Calculated properties

[PET-MAD (a learned potential)] O migration along the O–Si⁴⁺–O path at the Si(001)/SiO2 interface (model B, around site 20, Si–O–Si angles 149° and 144°): hop reaction energy (EFS − EIS) = -0.0962 eV, migration barrier height ΔEm = 0.83 eV